[r²SCAN] amorphous In-Ga-Zn oxide (In:Ga:Zn = 3:2:1), In atom (bonded to 5 O; 3.61 Å from the defect) at an O vacancy holding two H (charge +2; as one H on metal and a hydroxyl; the missing O was bonded to 1 In, 1 Ga and 1 Zn; nearest metals Zn at 1.9 Å, Ga at 1.9 Å, In at 2.3 Å, Ga at 3.3 Å and In at 3.7 Å) (remark: not checked against measurements; a learned potential made the glass; without the cell's charged background, about 0.2 eV higher per unit of positive charge; with the core hole its sign may differ): In 1s binding energy shift in the initial-state approximation, relative to the In mean in the pristine film = 0.42 eV, initial-state chemical shift of the In 1s XPS binding energy from the same atom's defect-free value = 0.34 eV
[r²SCAN] non-crystalline In-Ga oxide of metal composition In:Ga = 2:1, In atom (bonded to 7 O; 3.68 Å from the defect) at an O vacancy holding two H (charge 0; as two H on metals; the missing O was bonded to 1 In and 2 Ga; nearest metals Ga at 1.9 Å, Ga at 2.0 Å, In at 2.5 Å, In at 3.1 Å and In at 3.3 Å) (remark: not checked against measurements; a learned potential made the glass; with the core hole its sign may differ): In 1s binding energy shift in the initial-state approximation, relative to the In mean in the pristine film = -0.02 eV, initial-state chemical shift of the In 1s XPS binding energy from the same atom's defect-free value = 0.05 eV